First-principles data

Y2O3 (yttria) (space group P21/m, #11) by MACE-MPA-0 (machine-learned potential) → E_form -3.62 eV atom⁻¹; vs experiment: Y2O3 (Ia-3): formation enthalpy -1906.7 kJ/mol
Zr3Nb2O10 (space group C2/m) by DFT-PBEsol → E_form -3.08 eV atom⁻¹
PtCoGeSi (space group Pmn21, #31) by DFT-PBEsol → E_form -0.54 eV atom⁻¹
V2S5 (space group Pmmn) by PET-OMat-S (machine-learned potential) → E_form -0.52 eV atom⁻¹
CrMnCl3Br3 (space group R3, #146) by DFT (LDA) (remark: doubtful: it includes the strain energy of another functional's geometry) → E_form -0.74 eV atom⁻¹
HfZrSiGeO8 (space group Cm, #8) by DFT-r2SCAN (remark: doubtful: it includes the strain energy of another functional's geometry) → E_form -2.93 eV atom⁻¹
Y2PdO4 (space group I4/mmm) by DFT-PBEsol → E_form -2.69 eV atom⁻¹
Ca2NI (space group R-3m, #166) by SevenNet-0 (machine-learned potential) → E_form -1.27 eV atom⁻¹